Calculated properties

formula, case, method, remark, "log10 of the uptake rate ratio, TiN(100) versus Si3N4, 250 °C", "log10 of the uptake rate ratio, TiN(100) versus Si3N4, 350 °C"
"clean TiN(100) vs. amorphous Si3N4 (4.3 NH2/nm², 4.3 NH/nm²)", "initial uptake of (2,4-dimethylpentadienyl)(ethylcyclopentadienyl)ruthenium after the inhibitor aniline (100 Pa; a full layer wherever it stays), gas-phase precursor at a pressure of 10 Pa", transition-state theory on optB88-vdW//r2SCAN+rVV10 (no better than guessing on published processes), "r2SCAN+rVV10 missed its lab check on sticking probabilities; first steps on ideal surfaces, not a film's selectivity; one patch of a glass that a learned potential made; the slab has a lower form; this approach missed its lab check on selectivity; uptake on Si3N4 may be too low; uptake on TiN(100) is rough", -40.3, -34.8